Calculated properties

r2SCAN+rVV10 run on AsH3 adsorbed on bare hexagonal La2O3(0001), coverage 0.83 per nm², intact finished: shortest bond length between an As atom of the adsorbate and an La atom of the surface = 3.37 Å, largest change in As–H bond distance upon adsorption = -0.004 Å